Computed values

According to TASK on r2SCAN geometries, InGaZnO4 (R3m) with Sb on 6.25% of the Ga sites (7.7×10²⁰ cm⁻³) (crystal with Ga and Zn in separate layers, periodic array of neutral dopants, at the undoped r2SCAN lattice, site symmetry 3m, no spin-orbit coupling) (remark: not checked against measurements; another form is close in energy, and other methods may prefer it) has a theoretical Sb s gap-level centroid, E − E_VBM of 1.91 eV, a theoretical lowest energy of the Sb-derived s level in the gap, relative to the valence band maximum of 1.71 eV, a theoretical top of the Sb s level in the gap above the valence band edge of 1.96 eV, a Sb s defect-level occupancy in the gap of 100 % and a Sb-projected weight of the Sb s-derived gap state of 32 %.
According to TASK on r2SCAN geometries, MgZnO₂ (Pmc2₁) containing 6.6×10²⁰ cm⁻³ Sb dopants on Zn sites (Sb occupancy of 3.12% of the Zn sites) (ordered alloy, neutral dopants (periodic supercell), pristine r2SCAN lattice, site symmetry C_s, spin-orbit coupling excluded) (remark: not checked against measurements; another form is close in energy, and other methods may prefer it) has a theoretical Sb s gap-level centroid, E − E_VBM of 1.37 eV, a theoretical lowest energy of the Sb-derived s level in the gap, relative to the valence band maximum of 1.31 eV, a theoretical top of the Sb s level in the gap above the valence band edge of 1.39 eV, a Sb s defect-level occupancy in the gap of 100 % and a Sb-projected weight of the Sb s-derived gap state of 30 %.